{"compound": "NaAlGe", "space_group": "P4/nmm", "method": "r2SCAN+rVV10", "unit-cell edge length a [Å]": 4.134, "length of lattice vector c [Å]": 7.320, "observed": "a = 4.163, c = 7.415 Å (anti-PbFCl type, single crystal, single-crystal XRD)"}
{"compound": "Mn3Sn", "space_group": "P63/mmc", "method": "rev-vdW-DF2", "unit-cell edge length a [Å]": 5.449, "length of lattice vector c [Å]": 4.335, "observed": "a = 5.66, c = 4.52 Å (Ni3Sn (D0_19) type, single-phase alloy near 21.4 at.% Sn, X-ray diffraction)"}
{"compound": "Er-211 (Er211)", "method": "DFT-LDA", "ΔH_f [eV atom⁻¹]": -3.1}
{"compound": "Na₆Si₃OS₈", "space_group": "P2₁/c", "method": "r2SCAN meta-GGA", "unit-cell edge length a [Å]": 6.798, "lattice parameter b [Å]": 14.330, "length of lattice vector c [Å]": 17.489, "angle between the a and c axes [deg]": 112.23}